According to r²SCAN+rVV10, a (100) slab of ZrZnAl2 in #123 has a specific surface energy of 2.0 J/m^2.